DFT results

cubic intermetallic ZrCo2Al [Fm-3m, no. 225]
functional: HSE06
net magnetic moment μ: 0.26 μB per atom
experiment: saturation moment per atom = 0.15 μB (L2_1)

hexagonal intermetallic Zr2V3Pt [P6_3/mmc, no. 194], (10-10) face, film thickness 8.8 Å
functional: r²SCAN+SOC
DOS near EF (about ±0.2 eV): 1.168 states/eV per atom

monoclinic Bi4STe2Se3 [Cm, no. 8]
functional: PBEsol+D3(BJ)
remark: doubtful: it includes the strain energy of another functional's geometry
E_form: -0.33 eV per atom

Hf5W4 [I4/mmm]
functional: r2SCAN
volume per atom: 19.0 Å^3/atom

rhombohedral intermetallic SrMg2Rh [R3m, no. 160], Zn replacing Mg (Zn_Mg) (site 1 of 2), 1/16 substitution
functional: r2SCAN
DOS near EF (about ±0.4 eV): 0.467 states/eV per atom

PtAu5Sn6Sb6 [R3], close pair
functional: r2SCAN
remark: doubtful: the reference from which the result counts may be unsound
defect–defect interaction energy (negative if attractive): 0.085 eV

tetragonal Pd2AgSe4 (palladium silver selenide) [I4_1/amd, no. 141], Au replacing Ag (Au_Ag), 1/4 substitution
functional: PBEsol
DOS near EF (about ±0.4 eV): 0.471 states/eV per atom

triclinic intermetallic Pd13Ni2 [P-1, no. 2], neutral antisite Pd on the Ni sublattice (Pd_Ni), 30-site supercell
functional: r2SCAN
average outward relaxation of the first-neighbor shell around the defect: 0.035 Å
maximum change in position of a host atom: 0.069 Å